Simulation summary

Formula; Symmetry; Case; Functional; Remark; Volume [Å³ per atom]
CoNiAs2; P-3m1; -; PET-MAD-S 1.6 (machine-learned potential); -; 13.7
GaAlInP3 (gallium aluminum indium phosphide); P3m1, #156; P3m1 order with 50% unlike pairs; PET-OMAD-S+D3(BJ) (machine-learned potential); -; 21.3
VCl (vanadium chloride); Fm-3m, #225; -; SCAN; not the ground state; 18.6
TiCo6Ge3Si3; P3m1, #156; -; CHGNet 0.3.0 (machine-learned potential); -; 12.4